Computed values

HSE06 hybrid DFT gives Rb2SrZnBi2 (R-3m) a magnetic moment of 0.00 μB per atom.

Boltzmann equation in PET-MAD (on a structure that the potential relaxed and DFT didn't) predicts that orthorhombic palladium dioxide (PdO2) (Pnnm) (temperature: 300) has a Tr(κ_L)/3 at room temperature (BTE, ML interatomic potential) of 34.10 W m-1 K-1, a lattice contribution to the thermal conductivity at room temperature, maximum over all directions (Boltzmann transport, machine-learnt potential) of 45.60 W m-1 K-1, a smallest eigenvalue of κ_lat (ML potential, phonon BTE, T = 300 K) of 26.9 W m-1 K-1, a highest-to-lowest directional ratio of lattice thermal conductivity κ_l at room temperature obtained by solving the BTE with a machine learning potential (MLP) of 1.70, an orientation-averaged phonon thermal conductivity at room temperature excluding phonon-isotope scattering (BTE with MLIP force constants) of 35.70 W m-1 K-1 and an average phonon broadening relative to mode frequency at room temperature from the BTE with a machine-learning force field of 0.7 %.

r2SCAN meta-GGA gives Sc2Fe3Si5 (P4/mnc) a volume of 13.3 Å^3/atom.

r2SCAN meta-GGA gives KBr (P63/mmc) (no spin) a theoretical density of 2.20 g cm⁻³ and an E_coh of 3.01 eV per atom. As measured, KBr (NaCl type, Fm-3m) has a cohesive energy of 3.08 eV per atom. As measured, KBr (cubic, Fm-3m) has a density of 2.75 g/cm³ (specific gravity).

GGA-PBEsol predicts that hexagonal SrCu (P63/mmc) has an electrical resistivity at 300 K of 12.7 μΩ·cm.

r2SCAN meta-GGA predicts that ScNb3Ru4 (R-3m) has a max. atomic moment of 0.17 μB, a net magnetization of 0.04 T, an absolute value of the spin polarization at E_F of 47 % and a FM stabilisation energy against the most favourable competing order of 1 meV per magnetic atom.

r2SCAN meta-GGA predicts that orthorhombic Na2Pt2B (Pbam) has a calculated VBM–CBM gap of 0.00 eV.

r2SCAN, of the electrons alone, at long wavelengths predicts that monoclinic ThB2P2O10 (Cc) has a real part of the refractive index of 1.578 and an optical anisotropy Δn of 0.037.